Simulation summary

bare Si(001) slab with the (2×1) reconstruction, band of the Si-H stretch of SiH3 bonded to Sn (one mode per cell) at the reacting site after the step SiH4(g) → SiH3* + H* (at the two atoms of one dimer (bare Si and bare Sn)), 2.4 nm² cell by rev-vdW-DF2 (remark: the product may have lower forms) => mean length of the stretching bonds 1.495 Å
amorphous SiO2 with 4.1 OH per nm², band of the O-H stretch of weakly hydrogen-bonded OH bonded to Si (the higher in wavenumber of 2 such; one mode per cell) at the reacting site before the step O-H* + O-MoCl4* → (O)2MoCl3* + HCl (earlier: MoCl5 binds at O-H and loses Cl as HCl), 1.5 nm² cell by DFT-PBEsol (remark: one small patch, and a learned potential made the glass) => mean length of the stretching bonds 0.979 Å
β-Si₃N₄(0001) with 6.0 NH₂/nm² and 6.0 NH/nm², band of the Si-N stretch of NH2 bonded to Si (mixed with the motion of the slab's own bonds; rock of NH2 bonded to Si; one mode per cell) at the reacting site after the step N-MoF5* + N2H4 → N-MoF4(NHNH2)* + HF (earlier: MoF6 binds at N-H and loses F as HF; one surface proton had also moved), 1.5 nm² cell by r2SCAN+rVV10 (remark: the product may have lower forms) => mean length of the stretching bonds 1.704 Å, Cartesian force constant between the bond's two atoms (along the bond) 23.1 eV/Å², share of the named motion in the band 48 %
hydroxylated (1̄11) face of monoclinic-phase HfO₂ with singly coordinated OH at 2.3 nm⁻² and bridging OH at 2.3 nm⁻², band of the O-H stretch of hydrogen-bonded OH bonded to two Hf (one mode per cell) at the reacting site after the step O-H* + SiMe3(NMe2) → O-SiMe3* + HNMe2, 1.3 nm² cell by DFT-PBEsol (remark: the product may have lower forms) => mean length of the stretching bonds 1.020 Å
amorphous Al2O3 with 7.2 F per nm², band of the antisymmetric Al-F stretch of F bonded to two Al (mixed with the motion of the slab's own bonds; one mode per cell), 1.1 nm² cell by r2SCAN+rVV10 (remark: one small patch, and a learned potential made the glass) => mean length of the stretching bonds 1.783 Å, Cartesian force constant between the bond's two atoms (along the bond) 9.8 eV/Å²